Crystal	Space group	System	Theory	Remark	E_form [eV/atom]	experiment
CdI2-type PtSe2	-	-	optB88-vdW	doubtful: it includes the strain energy of another functional's geometry	-0.35	-
rhombohedral Ga3InO6	No. 146	-	PBE	doubtful: it includes the strain energy of another functional's geometry	-1.70	-
rhombohedral Zn4MgS5	No. 160	-	PET-OMat-S (machine-learned potential)	-	-0.93	-
monoclinic SnMg2GeN4	No. 7	-	PET-OMat-S (machine-learned potential)	-	-0.50	-
monoclinic VTaZrHfTe8	No. 10	-	PBE+D3(BJ)	-	-0.56	-
tetragonal InScYN3	No. 107	-	PBEsol	-	-1.20	-
tetragonal KNaHCl	No. 119	-	PBE	-	-1.10	-
monoclinic Sn2Ti2S5Se3	No. 6	-	r²SCAN+D3(BJ)	-	-0.93	-
trigonal Ge4Si3C	No. 156	-	PBEsol	-	0.34	-
cubic SnTaBa2O6	No. 225	-	PBE	-	-2.61	-
wurtzite ZnS	No. 186	-	MACE-MPA-0 (machine-learned potential)	-	-0.81	ZnS (phase not stated): formation enthalpy = -206 kJ/mol (298 K)
tetragonal TaScO4	No. 119	-	LAK	doubtful: it includes the strain energy of another functional's geometry	-3.55	-
monoclinic VAlSe2Te2	No. 6	nanosheet, 1 layer thick	PBE+D3(BJ)	-	-0.33	-
hexagonal W3TaSe8	No. 187	-	SCAN	doubtful: it includes the strain energy of another functional's geometry	-0.57	-
orthorhombic GaCuPCl	No. 24	-	revPBE	doubtful: it includes the strain energy of another functional's geometry	-0.33	-
orthorhombic WHf3O8	No. 65	-	PBE	-	-2.92	-